r2SCAN predicts that Tl6UO12 [R-3] has a formation energy of -1.3 eV atom⁻¹. r2SCAN predicts that ErNiIn [P-62m] has a stiffness matrix element C11 of 133 GPa, a stiffness matrix element C12 of 79.6 GPa, a stiffness matrix element C13 of 86.2 GPa, a stiffness matrix element C33 of 112 GPa and a stiffness matrix element C44 of 58.4 GPa. r2SCAN gives Sc4PTeSe2 [P2/m] a reflectance at a wavelength of 450 nm of 25 %, a reflectance at a wavelength of 550 nm of 24 %, a reflectance at a wavelength of 633 nm of 30 % and a reflectance at a wavelength of 650 nm of 31 %. r2SCAN+rVV10 predicts that Ca2CeN2 [R-3m] has a formation energy of -1.3 eV atom⁻¹. r2SCAN gives Sc2FeZn3 [R-3m] a Bader partial charge averaged over Sc sites of 1.45 e, a Bader partial charge averaged over Fe sites of -0.67 e and a Bader partial charge averaged over Zn sites of -0.74 e. r2SCAN predicts that Ir2In2B [Immm] has an Ir 5d electron count per atom (filled states) of 8.0, a DOS-weighted average of E − EF over occupied Ir 5d states of -3.52 eV, an In 5s electron count per atom (filled states) of 1.1, a DOS-weighted average of E − EF over occupied In 5s states of -6.45 eV, an In 5p electron count per atom (filled states) of 2.0 and a DOS-weighted average of E − EF over occupied In 5p states of -4.42 eV. r2SCAN predicts that Ga3Sn(BO3)4 [R32] has a G-modulus of 79.0 GPa, an elastic modulus of 208 GPa, a Poisson's ratio of 0.32, a density ρ of 4.88 g/cm^3, a bulk modulus of elasticity of 181 GPa and a Ranganathan–Ostoja-Starzewski anisotropy index of 0.69. r2SCAN+U predicts that Li4CrO4 [Cmcm] has a TCW of 0.41 K.